{"formula": "initially bare 4H-SiC(11-20) after adsorption of 0.9 S per nm²", "case": "A = 1.07 nm² per surface cell", "xc": "RPBE//r2SCAN+rVV10", "remark": "r2SCAN+rVV10 missed its lab check on level shifts", "ΔE_vac vs. the unmodified surface (referenced to the potential deep in the slab) [eV]": 0.04}
{"formula": "clean InP(110) surface after uptake of 2.0 O atoms/nm²", "case": "A = 1.47 nm² per surface cell", "xc": "rev-vdW-DF2//r2SCAN+rVV10", "remark": "a rebuilt layer, which a real surface needn't reach; r2SCAN+rVV10 missed its lab check on level shifts", "ΔE_vac vs. the unmodified surface (referenced to the potential deep in the slab) [eV]": 0.01}
{"formula": "α-quartz SiO2(10-10) with 7.6 vicinal silanols per nm², after adsorbing 3.1 HCl per nm²", "case": "A = 1.31 nm² per surface cell", "xc": "r2SCAN+rVV10", "ΔE_vac vs. the unmodified surface (referenced to the potential deep in the slab) [eV]": 0.15}
{"formula": "fluorinated rutile GeO2(110) surface (5.6 terminal and 5.6 bridging F per nm²) after adsorption of 7.5 HF per nm²", "case": "A = 1.07 nm² per surface cell", "xc": "r2SCAN+rVV10", "remark": "a rebuilt layer, which a real surface needn't reach; sensitive to the slab's thickness", "ΔE_vac vs. the unmodified surface (referenced to the potential deep in the slab) [eV]": -0.54}